Computed values

GaAlNP in R3m, neutral phosphorus vacancy defect (VP), 52-atom cell by PBEsol => maximum atomic displacement in the host lattice 0.463 Å
Ti4NbN5 in C2/m, neutral boron in an interstitial position (B_i), 30-atom cell by r2SCAN => maximum atomic displacement in the host lattice 0.506 Å
HfSSe in Pm, neutral interstitial hafnium (Hf_i), 24-atom cell by PBE+D3(BJ) => maximum atomic displacement in the host lattice 0.177 Å
WCr3O8 in Cmmm, neutral lithium in an interstitial position (Li_i), 24-atom cell by PBEsol => maximum atomic displacement in the host lattice 0.143 Å
Hf4Al2CN in P-3m1, neutral interstitial aluminum (Al_i), 32-atom cell by PBEsol => maximum atomic displacement in the host lattice 0.894 Å
CdMgSSe in R3m, neutral hydrogen in an interstitial position (H_i), 28-atom cell by PBE => maximum atomic displacement in the host lattice 0.497 Å
Na3AuS2 in R-3c, neutral S vacancy, 24-atom cell by PBEsol => maximum atomic displacement in the host lattice 2.005 Å
Mg4SnSiO8 in F-43m, neutral interstitial oxygen (O_i), 28-atom cell by PBE => maximum atomic displacement in the host lattice 0.716 Å
EuRu4P12 in Im-3, neutral Eu interstitial, 34-atom cell by LDA => maximum atomic displacement in the host lattice 0.992 Å
orthorhombic MgSiN2 in Pna21, neutral nitrogen vacancy defect (VN) (site 2 of 2), 32-atom cell by PBEsol => maximum atomic displacement in the host lattice 0.113 Å
AuAg in R-3m, neutral nitrogen in an interstitial position (N_i), 32-atom cell by PBE => maximum atomic displacement in the host lattice 0.264 Å
Zr3MoC4 in R-3m, neutral oxygen in an interstitial position (O_i), 32-atom cell by r2SCAN => maximum atomic displacement in the host lattice 0.243 Å
CuO in P42/mmc, neutral interstitial oxygen (O_i), 32-atom cell by PBE => maximum atomic displacement in the host lattice 0.689 Å
CaHfNi2C2 in P-4m2, neutral antisite nickel on the carbon sublattice (NiC), 24-atom cell by LDA => maximum atomic displacement in the host lattice 0.311 Å
InGa3AlAs5 in P1, neutral copper in an interstitial position (Cu_i), 30-atom cell by PBE => maximum atomic displacement in the host lattice 0.070 Å
LaCuOTe in P4/nmm, neutral hydrogen in an interstitial position (H_i), 32-atom cell by PBE => maximum atomic displacement in the host lattice 0.375 Å
α-Ge3N4, neutral oxygen in an interstitial position (O_i), 28-atom cell by r2SCAN => maximum atomic displacement in the host lattice 0.431 Å
HfPtSi in Pnma, neutral hydrogen in an interstitial position (H_i), 24-atom cell by PBEsol => maximum atomic displacement in the host lattice 0.115 Å
SnSi3 in P-4m2, neutral Si interstitial, 32-atom cell by PBEsol => maximum atomic displacement in the host lattice 0.082 Å
Ga2AlP3 in P3m1, neutral fluorine in an interstitial position (F_i), 24-atom cell by PBE => maximum atomic displacement in the host lattice 0.185 Å
ScAl3C3 in P63/mmc, neutral oxygen in an interstitial position (O_i), 42-atom cell by PBEsol => maximum atomic displacement in the host lattice 0.254 Å
Ba3AlAs3 in Cmce, neutral arsenic vacancy defect (VAs) (next to 2 Al), 28-atom cell by PBEsol => maximum atomic displacement in the host lattice 0.481 Å
Se in P3121, neutral hydrogen in an interstitial position (H_i), under -1% of biaxial strain in the (0001) plane, 27-atom cell by PBEsol => maximum atomic displacement in the host lattice 0.318 Å
KNaH2S2 in Pm, neutral interstitial potassium (K_i), 36-atom cell by PBE => maximum atomic displacement in the host lattice 2.279 Å
LaYCl6 in P-6, neutral O interstitial, 24-atom cell by PBEsol => maximum atomic displacement in the host lattice 0.836 Å
W3MoSi8 in P2/m, neutral carbon in an interstitial position (C_i), 24-atom cell by PBEsol => maximum atomic displacement in the host lattice 0.258 Å
Mo4STe7 in P3m1, neutral interstitial tellurium (Te_i), 36-atom cell by rev-vdW-DF2 (remark: doubtful: a label or description may not fit the structure that was computed) => maximum atomic displacement in the host lattice 1.744 Å
NbVN2 in Pmm2, neutral interstitial nitrogen (N_i), 32-atom cell by PBEsol => maximum atomic displacement in the host lattice 0.630 Å
zinc-blende ZnSe, neutral hydrogen in an interstitial position (H_i), 32-atom cell by PBEsol => maximum atomic displacement in the host lattice 0.592 Å
Al2NP in R-3m, neutral oxygen in an interstitial position (O_i), 28-atom cell by r2SCAN => maximum atomic displacement in the host lattice 0.737 Å
D022 VAl3 in I4/mmm, neutral N interstitial, 36-atom cell by PBE => maximum atomic displacement in the host lattice 0.086 Å
alpha-GeTe in R3m, neutral oxygen in an interstitial position (O_i), 32-atom cell by PBE => maximum atomic displacement in the host lattice 0.492 Å